DFT results

Zn2GeSiSb3As (No. 1) by DFT (PBEsol) => E_f 0.01 eV/atom
Mn2RuAl3 (No. 123) by PBEsol+SOC => density of states within about 0.2 eV of the Fermi energy 0.745 states/eV per atom, highest spin magnetic moment among all atomic sites 2.056 μB, maximum absolute local orbital moment 0.044 μB
Cs2CoS2F (No. 164), +2.25% axial strain in the [0001] direction by ωB97X => theoretical direct band gap 6.954 eV, strain energy per atom 2.848 meV per atom, σ_uniaxial (tensile > 0) 2.281 GPa
MnCuZn6 (No. 123), (001)-plane biaxial strain: +2% by r²SCAN+rVV10 => magnetization M 0.42 μB per atom
full-Heusler TaFe2Al (Fm-3m), +2.4% biaxial strain in the (110) plane by DFT (PBEsol) => V/N 12.9 A^3/atom
K2Li2TiSe4 (No. 21) by vdW-DF => V/N 29.2 A^3/atom
Cu3TaS3Te (No. 160), strained +1.12% in shear between [0001] and [1-100] by HSE06 hybrid DFT => wavenumber of the lowest-lying optical phonon at the Brillouin zone centre (negative if imaginary) 75.11 cm⁻¹
CaAlSi (No. 109) by r2SCAN meta-GGA => electrical resistivity at 300 K 73.2 μΩ cm
MnNiCu2 (No. 139) by PBEsol+SOC => magnetization M 1.04 μB per atom
Si2SnGe (No. 9) by DFT-LDA => V/N 23.3 A^3/atom
Ba2SeH2 (No. 164) by HSE06 hybrid DFT => theoretical direct band gap 3.345 eV
V8NiPd (No. 65) by SCAN+rVV10 (remark: doubtful: it includes the strain energy of another functional's geometry) => alloy formation enthalpy from the I4/mmm parent compounds V4Pd and V4Ni 14.09 meV per atom